* the aqueous reaction H2O2 + Si(OH)(SiH3)2(OSiH3) → H2O + Si(OH)(SiH3)(OSiH3)2, undissociated molecules at 1 mol/L in pure water, no explicit solvent: r2SCAN-D4/SMD//B3LYP-D4 (remark: checked against only a few measurements) change in Gibbs energy on reaction at 25 °C -535.3 kJ mol⁻¹
* pristine Al(111), surface Al atom (bonded to 9 Al, and to C of the adsorbate; 0.2 Å above the adsorbate-free surface's top heavy atom) beside intact adsorbed acetic acid, coverage 0.91 per nm²: PBEsol ΔSCF on r2SCAN+rVV10 geometries (remark: its lab check passed, but had no case like this) Fermi-referenced Al 2p3/2 XPS binding energy calibrated to a single measured peak 72.62 eV, Al 2p3/2 CLS relative to the substrate component -0.02 eV
* Al0.83Sc0.17N (wurtzite), Lu content 4.17% of cation sites, stress-free, one quasi-random Al38Sc8Lu2N48 cell, uniform polarization reversal through the layered hexagonal structure: DFT (LDA) (remark: not checked against measurements) ΔEsw (switching barrier) 110.7 meV per formula unit, ΔE(reversed − initial), same dopant site occupancy 1.0 meV per formula unit, switched charge density along c divided by two (Ps) 121.1 μC/cm2
* the reaction (MeCp)* → cyclo[C(CH2)CHCHCHCH]* + H* on Al/Sc-terminated Al3Sc(111): r2SCAN+rVV10//rev-vdW-DF2 (remark: not checked against measurements) energy change of the surface reaction, each species adsorbed on its own 0.02 eV
* dissociation of Al(Me-amd)I2* to Al(Me-amd)I* and I* on Al/Ni-terminated NiAl(110), Me-amd: N,N'-dimethylacetamidinate: harmonic transition-state theory on optB88-vdW//rev-vdW-DF2 (remark: the same calculation in rev-vdW-DF2 missed its lab check on barriers; an earlier saddle may be higher) base-10 logarithm of the per-site reverse rate constant in s⁻¹ at 300 °C and unit coverages 9.2, log10 of the probability of reaction per surface impingement from the gas at 300 °C 0.0
* cleavage of one Al–Br bond in adsorbed Al(CH3CH(CH2)CH3)Br2 to give adsorbed Al(CH3CH(CH2)CH3)Br and Br on Al-terminated Al3Ti(110): RPBE//rev-vdW-DF2 (remark: this method puts whole depositions too far uphill) energy change of the surface reaction, each species adsorbed on its own -0.05 eV
* the gas-phase reaction MoF6 + Si(OH)(NH2)3 → Mo(OSi(NH2)3)F5 + HF, second reactant: a molecular model of a silanol on nitride; surface modeled: silicon nitride: ωB97M-V//ωB97X-D3(BJ) (remark: not checked against measurements) H(TS) − H(separated reactants) at 298 K on the singlet (S = 0) surface 35.5 kJ mol⁻¹
* TaN (P-6m2, No. 187), WC-type structure, in shear on (11-22) along [-1-123], other stresses relaxed: DFT-r2SCAN lowest Christoffel eigenvalue ρv² over all propagation directions at 24.5% shear strain 53.8 GPa
* surface-hydroxylated (0001) α-Al2O3 (areal density of bridging OH = 15.3 nm⁻²), surface Al atom (bonded to 6 O; 1.2 Å below the surface's top heavy atom; one of 7 alike): HSE06 ΔSCF on r2SCAN+rVV10 geometries (remark: its calibration, in a metal, may not carry over) EB(Al 2p3/2) (E_vac = 0, calibrated to one experimental line) 77.71 eV
* Cl in place of one N atom 4.3 Å below the TiN(100) surface: rev-vdW-DF2 vertical offset of Cl above the highest atoms of the clean substrate -4.19 Å, shift of Cl from its lattice site 0.10 Å, nearest-neighbor Cl–Ti distance 2.34 Å, atoms-in-molecules (AIM) charge of chlorine -0.84 e, max. host atom displacement 0.37 Å
* a Ge dangling bond (backed by three Ge) with added H near the interface of HfO2 on Ge(001), 0.6 Å into the Ge from interface 2, the lower (001) face of Ge against HfO2: DFT-r2SCAN (remark: one site in one model; shallow levels aren't counted; a lower structure may be missing) stable charge state throughout the Ge band gap 0.00 e
* In2O3 (amorphous), O atom (of a hydroxyl; neighbours In at 2.23 Å (which has 6 O), In at 2.28 Å (6 O), In at 2.38 Å (6 O), In at 2.58 Å (6 O); H at 0.970 Å; 0.97 Å from the defect) at interstitial H (charge +1; as a hydroxyl; nearest metals In at 2.5 Å, In at 2.5 Å, In at 2.6 Å, In at 2.7 Å and In at 2.8 Å): r2SCAN ΔSCF (remark: a learned potential made the glass; without the cell's charged background, about 0.2 eV higher per unit of positive charge) core-electron binding energy shift ΔCEBE of O 1s from the O mean in the defect-free film 1.54 eV
* freestanding GaN thin film with (11-20) orientation and 16 cation layers derived from the wurtzite structure (P63mc), bare: r2SCAN+rVV10 (remark: not checked against measurements) polar displacement in the middle of the film as a fraction of the bulk value, along the bulk displacement direction 100 %, absolute in-plane polar displacement of the cations with respect to the anions at mid-film 0.640 Å, magnitude of the cation off-centring relative to the anions, perpendicular to the surface, at the centre of the film 0.000 Å
* O-covered Mo(110) (0.50 ML, threefold sites, 2×1), surface Mo atom (bonded to 2 O and 10 Mo, and to Zn of the adsorbate; 1.1 Å below the adsorbate-free surface's top heavy atom) beside reacted ZnEt2 (split into C2H5Zn (on Mo) and C2H5 (on Mo)), coverage 0.89 per nm²: r2SCAN on r2SCAN+rVV10 geometries (remark: other products may be lower) Mo Bader charge (ground state) 0.59 e, final-state partial charge on Mo from Bader analysis, including the charge of the core hole 0.12 e
* splitting of the Ge-Ge bond by aqueous F⁻ in the GeH(GeH3)F-GeH3 cluster representing germanium, 3 further explicit waters, etchant at 1 mol/L, associative path: ωB97M-V/SMD//B3LYP-D4 (remark: this method missed its lab check; a structure keeps a stray imaginary mode) relative electronic energy of the second intermediate (bond cleaved, new group at the center, separated reactants set to zero) 49.6 kJ mol⁻¹
* a-In–Ga–Zn–O with cation ratio In:Ga:Zn = 2:3:1, In atom (neighbours O at 2.03, 2.07, 2.09, 2.21 and 2.28 Å; nearest metal Zn at 2.93 Å; 2.31 Å from the defect) at an O vacancy (charge +1; the missing O was bonded to 1 In and 2 Ga; nearest metals Ga at 1.8 Å, Ga at 2.0 Å, In at 2.3 Å, Ga at 3.4 Å and Zn at 3.6 Å): HSE06 on r2SCAN geometries (remark: a learned potential made the glass; this form is never the stable one in HSE06) site-projected s spin magnetisation (PAW sphere) 0.005 electrons, atomic p spin population (PAW sphere) 0.002 electrons, d-projected spin population within the atomic PAW sphere 0.003 electrons